Calculated properties

According to Meep, on r²SCAN+D4 with the gap of HSE06, Cd2Te3I2Br2 (P-3m1) has an extinction ratio of the wire grid at 193 nm of 30.2 dB and a WGP transmittance at 193 nm of 28 %.